a single Hf adatom on Rh(111) | GGA-PBEsol | d_min(adatom–Rh) at the saddle point of the lowest-energy hopping path: 2.34 angstrom | perpendicular height at the transition state for the most favourable hop, referenced to the clean surface's highest atom: 1.85 angstrom | Bader charge at the saddle point of the lowest-barrier hop: 1.24 e | unsigned Hirshfeld spin moment of the adatom in the transition state for the easiest hop: 0.00 μB